Simulation summary

Formula & System & Theory & Remark & Harmonic frequency [cm^-1] \\
\hline
α-cristobalite SiO₂(101) with a single-silanol density of 4.9 nm⁻² & gain peak (mostly the antisymmetric C-H stretch of CH3 bonded to N) in the infrared difference spectrum (after less before, reacting groups only, field normal to the surface, 20 cm-1 line width) of the step Hf-O-H* + SiH(NMe2)3 → Hf-O-SiH(NMe2)2* + HNMe2 (earlier: HfCl4 binds at O-H and loses Cl as HCl, then H2O replaces the grafted group's Cl with OH, releasing HCl (three times)), 1.6 nm² supercell & r2SCAN+rVV10 & such values missed their lab check in r2SCAN+rVV10; the product may have lower forms & 3046 \\